| Formula | Symmetry | Functional | Computed band gap [eV] |
|---|---|---|---|
| IrAgCs₂Cl₆ | Fm3̄m, No. 225 | HSE | 2.15 |